gas-phase dissociative ionization e⁻ + ReO2Me → ReO2⁺ + CH3 + 2 e⁻; PBE0-D3(BJ)//ωB97X-D3(BJ) (remark: not checked against measurements; a ground state's spin is unsure); thermodynamic threshold (T = 0 K): 12.62 eV
gas-phase reaction e + CHFBr → CHBr + F⁺ + 2e; B2GP-PLYP-D3(BJ)//ωB97X-D3(BJ) (remark: not checked against measurements; a ground state's spin is unsure); thermodynamic threshold (T = 0 K): 22.23 eV
the gas-phase dissociative electron attachment e⁻ + ZnF(OH) → Zn(OH)⁻ + F; r2SCAN-D4//ωB97X-D3(BJ) (remark: not checked against measurements); thermodynamic threshold (T = 0 K): 3.74 eV
gas-phase ion-pair process e⁻ + CuCl(OH) → CuCl⁺ + OH⁻ + e⁻; B2GP-PLYP-D3(BJ)//ωB97X-D3(BJ) (remark: not checked against measurements); thermodynamic threshold (T = 0 K): 10.21 eV
the gas-phase dissociative ionization e⁻ + SeO2Cl → SeO2⁺ + Cl + 2 e⁻; B2GP-PLYP-D3(BJ)//ωB97X-D3(BJ) (remark: not checked against measurements); thermodynamic threshold (T = 0 K): 12.25 eV
production of SiCl$_{3}$⁻ plus SiCl$_{2}$ by dissociative attachment of a free electron to vapor-phase Si(SiCl$_{3}$)Cl$_{2}$; r2SCAN-D4//ωB97X-D3(BJ) (remark: not checked against measurements); thermodynamic threshold (T = 0 K): -1.03 eV
gas-phase ion-pair formation e⁻ + Ga(vinyl) → Ga⁺ + C2H3⁻ + e⁻; ωB97M-V//ωB97X-D3(BJ) (remark: not checked against measurements); thermodynamic threshold (T = 0 K): 8.25 eV
the gas-phase dissociative ionization e⁻ + Si(tBu)Cl2 → SiCl2⁺ + tBu + 2 e⁻; CCSD(T)//ωB97X-D3(BJ) (remark: not checked against measurements); thermodynamic threshold (T = 0 K): 11.35 eV
the gas-phase ion-pair formation e⁻ + AsCl2 → AsCl⁺ + Cl⁻ + e⁻; r2SCAN-D4//ωB97X-D3(BJ) (remark: not checked against measurements); thermodynamic threshold (T = 0 K): 8.72 eV
the gas-phase ion-pair formation e⁻ + FeO(OH)2 → Fe(OH)2⁺ + O⁻ + e⁻; ωB97M-V//ωB97X-D3(BJ) (remark: not checked against measurements; unsure, as CCSD(T) disagrees; the double hybrid and the other functionals disagree); thermodynamic threshold (T = 0 K): 10.19 eV
gas-phase dissociative electron attachment e⁻ + YEtCl2 → YEtCl⁻ + Cl; ωB97M-V//ωB97X-D3(BJ) (remark: not checked against measurements); thermodynamic threshold (T = 0 K): 4.40 eV
gas-phase dissociative ionization e⁻ + AlMe2(OH2) → AlMe(OH2) + CH3⁺ + 2 e⁻; ωB97M-V//ωB97X-D3(BJ) (remark: not checked against measurements); thermodynamic threshold (T = 0 K): 11.72 eV